## monoclinic SrYO in #12
MACE-MPA-0 (machine-learned potential) results
remark: without LO-TO splitting
highest zone-center phonon: 462 cm-1

## MnFe3 in I4/mmm
DFT (PBEsol) results
remark: doubtful; without LO-TO splitting
highest zone-center phonon: 262 cm-1

## orthorhombic Hf2TaGe6 in #21
PET-OMAD-S (machine-learned potential) results
remark: without LO-TO splitting
highest zone-center phonon: 233 cm-1

## tetragonal Cs2AgCl7 in #139
DFT (PBEsol) results
remark: without LO-TO splitting
highest zone-center phonon: 352 cm-1

## rhombohedral La2CuSi in #160
DFT (PBEsol) results
remark: without LO-TO splitting
highest zone-center phonon: 306 cm-1

## tetragonal CoPt5Cu4 in #123
DFT (PBEsol) results
remark: without LO-TO splitting
highest zone-center phonon: 258 cm-1

## hexagonal TiCoSn in #194
DFT (PBEsol) results
remark: without LO-TO splitting
highest zone-center phonon: 308 cm-1

## rhombohedral ZnAlSbTe in #160
PET-OMAD-S (machine-learned potential) results
remark: without LO-TO splitting
highest zone-center phonon: 319 cm-1

## tetragonal Sr4PbS5 in #139
DFT (PBEsol) results
remark: without LO-TO splitting
highest zone-center phonon: 253 cm-1

## monoclinic PdGeSe4 in #10
rVV10 results
remark: without LO-TO splitting
highest zone-center phonon: 232 cm-1

## orthorhombic SrPdNiGa5 in #44
PET-OMat-S (machine-learned potential) results
remark: without LO-TO splitting
highest zone-center phonon: 295 cm-1

## orthorhombic V4Pd in #69
MEAM (force field) results
remark: without LO-TO splitting
highest zone-center phonon: 264 cm-1

## rhombohedral Sc2N in #166
SevenNet-0 (machine-learned potential) results
remark: without LO-TO splitting
highest zone-center phonon: 495 cm-1

## tetragonal ScAl2Si in #119
DFT (PBEsol) results
remark: without LO-TO splitting
highest zone-center phonon: 362 cm-1

## tetragonal HfTiMoPd in #99
PET-OMAD-S (machine-learned potential) results
remark: without LO-TO splitting
highest zone-center phonon: 267 cm-1

## monoclinic Cr3Pd7 in #12
PET-OMat-S (machine-learned potential) results
remark: not the ground state; without LO-TO splitting
highest zone-center phonon: 220 cm-1

## monoclinic FeBi2F8 in #12
SevenNet-l3i5 (machine-learned potential) results
remark: without LO-TO splitting
highest zone-center phonon: 517 cm-1

## TaRh2Al in P4/mmm
PET-OMAD-S (machine-learned potential) results
remark: without LO-TO splitting
highest zone-center phonon: 330 cm-1

## rhombohedral Y4Pd2Ag in #166
DFT (PBEsol) results
remark: without LO-TO splitting
highest zone-center phonon: 164 cm-1

## tetragonal Ca3Mg4 in #139
MEAM (force field) results
remark: doubtful: it relaxed to a cell whose proportions differ from the given one's by over 8%; without LO-TO splitting
highest zone-center phonon: 225 cm-1

## FeCo6Pd in P3m1
r2SCAN meta-GGA results
remark: without LO-TO splitting
highest zone-center phonon: 320 cm-1

## rhombohedral La2BiTe in #166
DFT (PBEsol) results
remark: without LO-TO splitting
highest zone-center phonon: 141 cm-1

## tetragonal ordered Sr0.5Ca1.5Zn in #99
PET-MAD-S 1.6 (machine-learned potential) results
remark: without LO-TO splitting
highest zone-center phonon: 167 cm-1

## orthorhombic Ti5Ru6As in #71
MACE-MPA-0 (machine-learned potential) results
remark: without LO-TO splitting
highest zone-center phonon: 306 cm-1